F6 Ir1 Li1 Tl1 in C2/c by r²SCAN -> sizes of spin moments (with spin-orbit coupling, Ir) 0.03 μB
Cl7 Fe2 Tl2 in Cm by r2SCAN+U+rVV10 -> sizes of spin moments (with spin-orbit coupling, Cl) 0.10 μB
Cu1 F6 Ir1 in C2/c by r²SCAN -> sizes of spin moments (with spin-orbit coupling, Ir) 0.24 μB, net spin moment (with spin-orbit coupling) 1.27 μB per formula unit
ordered Cs0.5Rb0.5FeI4 in C2/m by r2SCAN+U+rVV10 -> sizes of spin moments (with spin-orbit coupling, Fe) 3.81 μB
Hf1 Ir1 O6 Sr2 in Fm-3m by r²SCAN -> sizes of spin moments (with spin-orbit coupling, Ir) 0.24 μB, net spin moment (with spin-orbit coupling) 0.53 μB per formula unit
Cs2 F4 Ir1 O2 in C2/m by r²SCAN -> sizes of spin moments (with spin-orbit coupling, Ir) 0.12 μB, sizes of spin moments (with spin-orbit coupling, O) 0.10 μB
W2OF8 in P1 by r2SCAN+U+rVV10 -> sizes of spin moments (with spin-orbit coupling, W) 0.33 μB
F6 Ir1 Sr1 in C2/m by r²SCAN -> sizes of spin moments (with spin-orbit coupling, Ir) 0.08 μB, net spin moment (with spin-orbit coupling) 0.16 μB per formula unit
Ag1 Cu1 Ir1 O4 in Imma by r²SCAN -> sizes of spin moments (with spin-orbit coupling, Ir) 0.23 μB, net spin moment (with spin-orbit coupling) 0.03 μB per formula unit
Nb1 Pt1 in Pmma by r²SCAN -> sizes of spin moments (with spin-orbit coupling, Nb) 0.32 μB
Cl6 Ir1 Li1 Rb1 in P312 by r2SCAN+rVV10 -> sizes of spin moments (with spin-orbit coupling, Ir) 0.05 μB, net spin moment (with spin-orbit coupling) 0.10 μB per formula unit
Cl4 I2 K2 Np1 in C2/m by r2SCAN+rVV10 -> sizes of spin moments (with spin-orbit coupling, Np) 2.75 μB
CuIr2O6 in P321 by r2SCAN+U -> sizes of spin moments (with spin-orbit coupling, Ir) 0.25 μB
Cr1 Na1 O6 Pu1 in P21/c by r²SCAN -> sizes of spin moments (with spin-orbit coupling, Pu) 2.24 μB
SrLa2IrO6 in P21/c by r²SCAN -> sizes of spin moments (with spin-orbit coupling, Ir) 0.09 μB
ScCoRuSn in F-43m by r²SCAN -> sizes of spin moments (with spin-orbit coupling, Co) 1.00 μB
Ge1 Ir1 O6 Sr1 in P-31c by r²SCAN -> sizes of spin moments (with spin-orbit coupling, Ir) 1.01 μB, sizes of spin moments (with spin-orbit coupling, O) 0.16 μB
Na1 Pa1 Rb1 S3 in P21/m by r2SCAN+rVV10 -> sizes of spin moments (with spin-orbit coupling, Pa) 0.80 μB, net spin moment (with spin-orbit coupling) 0.92 μB per formula unit
Ir1 Mg1 O6 Y2 in P21/c by r²SCAN -> sizes of spin moments (with spin-orbit coupling, Ir) 0.14 μB
RaFeAsO in P4/nmm by r²SCAN -> sizes of spin moments (with spin-orbit coupling, Fe) 2.98 μB, sizes of spin moments (with spin-orbit coupling, O) 0.30 μB, net spin moment (with spin-orbit coupling) 0.28 μB per formula unit
F8 Hg1 K1 Na2 in P2/m by r²SCAN -> sizes of spin moments (with spin-orbit coupling, Hg) 0.58 μB
ordered K0.5Na0.5FeI4 in C2/m by r2SCAN+U+rVV10 -> sizes of spin moments (with spin-orbit coupling, Fe) 3.82 μB
F6 H1 Ir1 K1 in P1 by r²SCAN -> sizes of spin moments (with spin-orbit coupling, Ir) 0.37 μB, net spin moment (with spin-orbit coupling) 0.76 μB per formula unit
PbFeBrCl4 in P-1 by r2SCAN+U+rVV10 -> sizes of spin moments (with spin-orbit coupling, Fe) 3.87 μB, sizes of spin moments (with spin-orbit coupling, Cl) 0.14 μB